Computed values

1. adsorbed Al(CH<sub>3</sub>)<sub>2</sub>Cl on Ru(0001): rev-vdW-DF2 (remark: some starts fell apart, so it may be short-lived) d(Al_ads–Ru_surf), shortest 2.53 Å, d(Cl_ads–Ru_surf), shortest 2.55 Å, internal Al-C bond length of the adsorbate 2.01 Å, internal Al-Cl bond length of the adsorbate 2.24 Å
2. Al(CH<sub>3</sub>CH(CH<sub>2</sub>)CH<sub>3</sub>)2Cl* on Al-terminated RuAl(100): rev-vdW-DF2 d(Al_ads–Ru_surf), shortest 2.58 Å, shortest adsorbate-surface Al-Al bond length 2.58 Å, d(C_ads–Al_surf), shortest 2.29 Å, d(Cl_ads–Al_surf), shortest 2.39 Å, longest Al–C bond in the adsorbed species 2.21 Å, d<sub>max</sub>(C-C) within the adsorbate 1.54 Å